Calculated properties

MgFe2Al9 (P6/mmm)
functional: r²SCAN
net magnetic moment: 0.00 μB per atom

CsMgVBr6 (cesium magnesium vanadium bromide) (No. 5)
functional: r²SCAN+U+rVV10
net magnetic moment: 0.22 μB per atom

MgCdCo2F8 (Cmmm)
functional: r²SCAN+U
net magnetic moment: 0.00 μB per atom

W2Fe3Ir4 (C2/m)
functional: r²SCAN
net magnetic moment: 0.92 μB per atom